α-cristobalite SiO2(101) with 4.9 single silanols per nm², reaction O-WF5* + H2 → O-WHF4* + HF (co-reactant's ligand exchange; following O-H* + WF6 → O-WF5* + HF; the grafted W is bonded to one O of the surface), 1.63 nm² cell by transition-state theory on r2SCAN+rVV10 (remark: this method missed its lab check on barriers) → log10 of the gas-surface reaction rate in s⁻¹ per free site at a reactant gas pressure of 1 Torr and 100 °C -19.2, log10 of the gas-surface reaction rate in s⁻¹ per free site at a reactant gas pressure of 1 Torr and 200 °C -14.4, log10 of the gas-surface reaction rate in s⁻¹ per free site at a reactant gas pressure of 1 Torr and 300 °C -11.3, log10 of the gas-surface reaction rate in s⁻¹ per free site at a reactant gas pressure of 1 Torr and 400 °C -9.1
bare Pt(111), ordered monolayer of the phosphonic acid C8H19O3P (R-PO(OH)2 → RPO3H* + ½ H2, R = octyl), 3.75 molecules per nm², 1 per cell by BEEF-vdW on rev-vdW-DF2 geometries (remark: not checked against measurements) → average reaction energy per adsorbate (uncoated surface and gas as reference, negative = favourable) -0.83 eV, surface work function prior to functionalisation 5.92 eV